Computed values

A neutral Ga-on-Ge antisite (site 3 of 3) in La2Cu3GaGe4 (space group P-4m2) (30-atom cell) was studied in r²SCAN, where its density of states within about 0.4 eV of the Fermi level equals 0.269 states/eV per atom.

Within r²SCAN, LaPdMnGe2 (space group I-4m2) is found to have a density of states within about 0.4 eV of the Fermi level of 0.352 states/eV per atom, a spin polarisation near the Fermi level of 6.44 % and a largest spin moment on one atom of 3.985 μB.

Bi2Te3-type In2Te3 (space group R-3m) was studied in HSE, where its density of states within about 0.4 eV of the Fermi level equals 0.222 states/eV per atom.

Va_Zn[0] in YZnGa2 (space group P4/mmm, no. 123) (32-atom cell) was studied in HSE, where its density of states within about 0.4 eV of the Fermi level equals 0.313 states/eV per atom.

Va_Si[0] (site 2 of 6) in Si6CGe5 (space group Pm, no. 6) (24-atom cell) was studied in r2SCAN+SOC, where its density of states within about 0.4 eV of the Fermi level equals 0.165 states/eV per atom.

Within r²SCAN, Mg_Sc in Ba3Sc2ZrO9 (space group P-3m1, no. 164) (16.7% Mg) is found to have a density of states within about 0.4 eV of the Fermi level of 0.872 states/eV per atom.

Within r2SCAN+rVV10, Mn6IrCo (space group P-6m2, no. 187) is found to have a density of states within about 0.4 eV of the Fermi level of 1.047 states/eV per atom.

Zr4PtSi (space group P4/mcc, no. 124) was studied in GAM, where its density of states within about 0.4 eV of the Fermi level equals 0.963 states/eV per atom.

CoPdAu2In (space group P3m1, no. 156) was studied in GGA-PBEsol, where its density of states within about 0.4 eV of the Fermi level equals 0.948 states/eV per atom and its largest spin moment on one atom equals 1.887 μB.

Within r²SCAN, a neutral As-on-In antisite (site 2 of 6) in In3AlN2As2 (space group Pm) (32-atom cell) is found to have a density of states within about 0.4 eV of the Fermi level of 0.069 states/eV per atom.

Fe_Al[0] in MnFeAl2 (space group Fm-3m, no. 225) (32-atom cell) was studied in HSE, where its density of states within about 0.4 eV of the Fermi level equals 0.299 states/eV per atom, its spin polarisation near the Fermi level equals -35.68 % and its largest spin moment on one atom equals 3.712 μB.

Within HSE, Cd substituting for Al (next to 5 Al and 6 Cu) in eta2-AlCu (space group C2/m) (1 in 15) is found to have a density of states within about 0.4 eV of the Fermi level of 0.164 states/eV per atom.

Within GGA-PBEsol, Ga_Ti in B11 TiAu (space group P4/nmm, no. 129) (1 in 16) is found to have a density of states within about 0.4 eV of the Fermi level of 0.631 states/eV per atom.

Within LDA, Se_As (next to 2 Cu and 2 Ge) in CuGe2As3 (space group Cm, no. 8) (1 in 15) is found to have a density of states within about 0.4 eV of the Fermi level of 0.181 states/eV per atom.

Within GGA-PBEsol, Pd5HgSe (space group P4/mmm) is found to have a density of states within about 0.4 eV of the Fermi level of 0.368 states/eV per atom.

Nb6PtAl (space group Pm-3, no. 200) was studied in vdW-DF, where its density of states within about 0.4 eV of the Fermi level equals 1.179 states/eV per atom.

He_i[0] in ordered NbNiGe0.5Si0.5 (space group P4mm, no. 99) (24-atom cell) was studied in GGA-PBEsol, where its density of states within about 0.4 eV of the Fermi level equals 0.632 states/eV per atom.

Within HSE, Ti2ZnN MAX phase is found to have a density of states within about 0.4 eV of the Fermi level of 0.359 states/eV per atom.

P_Si (site 8 of 8) in Si4CGe3 (space group Pmm2, no. 25) (12.5% P) was studied in HSE, where its density of states within about 0.4 eV of the Fermi level equals 0.073 states/eV per atom.

Within rMS-RPBEl, BaInP (space group Pnma, no. 62) is found to have a density of states within about 0.4 eV of the Fermi level of 0.181 states/eV per atom.

Within optPBE-vdW, modified-fluorite RuO2 is found to have a density of states within about 0.4 eV of the Fermi level of 0.592 states/eV per atom.

Within GGA-PBEsol, Re_Ga in L21 FeCo2Ga (1 in 8) is found to have a density of states within about 0.4 eV of the Fermi level of 0.660 states/eV per atom, a spin polarisation near the Fermi level of -30.62 %, a net spin moment of the cell of 40.77 μB and a largest spin moment on one atom of 2.763 μB.

Within HSEsol, V2Co2Au (space group P4/mbm, no. 127) is found to have a density of states within about 0.4 eV of the Fermi level of 0.591 states/eV per atom.

Within rev-vdW-DF2, Au substituting for Pd in CaMgPd2Si2 (space group P-3m1) (1 in 18) is found to have a density of states within about 0.4 eV of the Fermi level of 0.403 states/eV per atom.